DFT results

When MnCoSb in R3̄m is calculated with r2SCAN, the largest local moment is 3.86 Bohr magnetons, the saturation magnetic polarisation J_s is 0.00 T, the absolute spin polarisation at the Fermi level is 0.0 % and the ferromagnetic stabilization energy relative to the lowest competing magnetic order is -8 meV per magnetic atom. Measurements on MnCoSb (Fm-3m superstructure of C1b) find a saturation moment per atom of 1.27 μB (stoichiometric bulk sample).
When Na₃Co₅O₁₀ in Cm is calculated with r2SCAN+U, the theoretical minimum vertical gap between the valence and conduction bands is 1.28 eV.